Computed values

With PBE+D3, we obtain for the (100) facet of orthorhombic Ag3Sn (9.6 Å thick) a DOS within ~0.2 eV of EF of 0.269 states/eV per atom.
Calculations on a film with its surfaces parallel to the (0001) planes of Bi (t ≈ 8 Å, outermost Bi atoms replaced with In) with DFT-PBEsol yield a DOS within ~0.2 eV of EF of 0.541 states/eV per atom.
With DFT (LDA), we obtain for the (100) surface of MnP-type NiSi (space group Pnma) (10.1 Å film) a DOS within ~0.2 eV of EF of 0.422 states/eV per atom.
Calculations on the (110) facet of Mo6C5 (space group C2/m) (4.4 Å thick) with DFT-r2SCAN yield a DOS within ~0.2 eV of EF of 0.746 states/eV per atom.
With LDA (VWN), we obtain for the (110) facet of CuAu-type NiPt (5.8 Å thick) a DOS within ~0.2 eV of EF of 1.884 states/eV per atom, a spin polarisation in the vicinity of the Fermi level of -40.19 % and a maximum local spin moment of 0.825 μ_B.
With DFT-PBEsol, we obtain for TaMn2Al (space group Fm-3m) a DOS within ~0.2 eV of EF of 0.767 states/eV per atom, a mean magnitude of the group velocity on the Fermi surface of 2.295 10⁵ m/s, a spin polarisation in the vicinity of the Fermi level of -93.42 % and a maximum local spin moment of 1.121 μ_B.
Calculations on the (101) facet of PtPb4 (space group P4/nbm) (8.9 Å thick) with DFT-PBE yield a DOS within ~0.2 eV of EF of 0.516 states/eV per atom.
Calculations on PtCuAl (space group Ima2) with DFT-PBE yield a DOS within ~0.2 eV of EF of 0.235 states/eV per atom.